amorphous SiO2 with 4.1 OH per nm², HfCl4 adsorbed on a full inhibitor layer of CF3COOH (bound by CF3COOH + OH* → C2O2F3* + H2O; 3.4 per nm²), less one molecule per cell,, 1.45 nm² cell, gas at 10 Pa by transition-state theory on HSE06-D3(BJ)//r²SCAN+rVV10 (remark: not checked against measurements; one patch of a glass that a learned potential made; the slab has a lower form; with estimated vibrations) → log10 of the equilibrium fractional coverage of the molecular (non-dissociated) precursor state at 250 °C, ignoring its reactions -4.9